Computed values

## Cu2GeS2Se (Imm2, No. 44)
LDA results
near-Fermi-level density of states (DOS, window half-width ≈ 0.4 eV): 0.107 states/eV per atom

## Mg5HfAg4 (P4/mmm, No. 123)
PBEsol results
near-Fermi-level density of states (DOS, window half-width ≈ 0.4 eV): 0.445 states/eV per atom

## TiW4Si10 (I4/mmm), Al substituting for Si (site 5 of 5), 10% Al
HSE06 results
near-Fermi-level density of states (DOS, window half-width ≈ 0.4 eV): 0.198 states/eV per atom

## Heusler DyAu2In
BEEF-vdW results
near-Fermi-level density of states (DOS, window half-width ≈ 0.4 eV): 1.490 states/eV per atom
spin polarization near the Fermi level: -72.69 %
maximum site-projected spin moment: 4.526 Bohr magnetons

## YFe2Ge2 (I4/mmm, No. 139), Fe-site Al, 1-in-10 replacement
PBEsol results
near-Fermi-level density of states (DOS, window half-width ≈ 0.4 eV): 0.894 states/eV per atom
spin polarization near the Fermi level: -33.43 %
total spin moment ms of the cell: 6.45 Bohr magnetons
maximum site-projected spin moment: 1.094 Bohr magnetons

## BiAsSe (Pnma, No. 62), As-site Te, 1-in-8 replacement
r²SCAN results
near-Fermi-level density of states (DOS, window half-width ≈ 0.4 eV): 0.191 states/eV per atom

## BaSrPd2Ga2 (P-3m1)
r²SCAN results
near-Fermi-level density of states (DOS, window half-width ≈ 0.4 eV): 0.703 states/eV per atom

## Ag6Al (R-3, No. 148), neutral missing Ag atom, 28 atoms/cell
r²SCAN results
near-Fermi-level density of states (DOS, window half-width ≈ 0.4 eV): 0.277 states/eV per atom